First-principles data

r²SCAN+rVV10 predicts that a free-standing (0001) film of 4 cation layers cut from wurtzite (P63mc) GaN (2×2 cell, with 3 × (OH⁻ added on the positive face and H⁺ added on the negative face) per 35 Å² cell) (remark: not checked against measurements; sensitive to the arrangement of H; the k-mesh can miss a band edge) has an electron affinity (from the bulk band edge, polarization's positive face) of 2.74 eV and an electron affinity (from the bulk band edge, polarization's negative face) of 2.04 eV.
one-shot HSE06 on r²SCAN+rVV10 orbitals and geometries gives a free-standing (112) film of 12 cation layers cut from tetragonal (P42/nmc) HfO2 (indexed on a 3.6 × 3.6 × 5.2 Å cell, bare, held to its symmetry) (remark: not checked against measurements; keeps its phase only while its symmetry is held; the k-mesh can miss a band edge) an electron affinity (from the bulk band edge, mean of both faces) of 0.50 eV.
HSE06 on r²SCAN+rVV10 geometries gives a substrate-free ZrO2 film 4 cation layers thick, cut parallel to the (111) plane of the cubic Fm-3m crystal (adsorbate-free, no symmetry breaking allowed) (remark: not checked against measurements; keeps its phase only while its symmetry is held; the k-mesh can miss a band edge) an electron affinity (from the bulk band edge, mean of both faces) of 2.83 eV.
HSE06 on r²SCAN+rVV10 geometries gives a freestanding (001)-oriented tetragonal Hf0.5Zr0.5O2 (P42/nmc) thin film with a thickness of 8 cation layers (indexed with a = 3.6 Å, b = 3.6 Å, c = 5.2 Å, alternating Hf/Zr layers, no adsorbates) (remark: not checked against measurements; the k-mesh can miss a band edge) an electron affinity (from the bulk band edge, mean of both faces) of 3.04 eV.
one-shot HSE06 on r²SCAN+rVV10 orbitals and geometries gives c-CeO2(100) (fluorite, Fm-3m, free-standing slab, 6 cation layers) (H2O adsorbed on both faces, 2 per 29 Å² on each) (remark: not checked against measurements; sensitive to the arrangement of H; one-shot gaps come out too wide in this compound; the k-mesh can miss a band edge) an electron affinity (mean of both faces) of 2.36 eV and a computed band gap (counting any surface states) of 4.53 eV.
one-shot HSE06 on r²SCAN+rVV10 orbitals and geometries predicts that a (10-10) slab in vacuum with 6 cation layers cleaved from bulk wurtzite ZnO (space group P6_3mc) (pristine surface) (remark: not checked against measurements; the k-mesh can miss a band edge) has an electron affinity (from the bulk band edge, mean of both faces) of 4.74 eV.
r²SCAN+rVV10 gives a freestanding (001)-oriented brookite (Pbca) TiO2 film 6 cation layers thick (orientation given for a 9.2 × 5.4 × 5.1 Å bulk cell, top and bottom each with 1 × (O exchanged for 2 F) per 50 Å²) (remark: not checked against measurements; the k-mesh can miss a band edge) an electron affinity (from the bulk band edge, mean of both faces) of 5.06 eV.
HSE06 on r²SCAN+rVV10 geometries predicts that a free-standing (0001) film of 4 cation layers cut from hexagonal (P-3m1) La2O3 (indexed on a 3.9 × 3.9 × 6.1 Å cell, at +2% biaxial strain, bare) (remark: not checked against measurements; the k-mesh can miss a band edge) has an electron affinity (from the bulk band edge, mean of both faces) of 0.64 eV.
r²SCAN+rVV10 predicts that a free-standing (10-10) film of 4 cation layers cut from wurtzite (P63mc) AlN (bare) (remark: not checked against measurements; the k-mesh can miss a band edge) has an electron affinity (from the bulk band edge, mean of both faces) of 1.38 eV.
HSE06 on r²SCAN+rVV10 geometries predicts that a free-standing (01-12) film of 3 cation layers cut from α (corundum, R-3c) Ga2O3 (indexed on a 5.0 × 5.0 × 13.4 Å cell, bare) (remark: not checked against measurements; the k-mesh can miss a band edge) has an electron affinity (from the bulk band edge, face with the higher vacuum level) of 4.69 eV and an electron affinity (from the bulk band edge, face with the lower vacuum level) of 3.19 eV.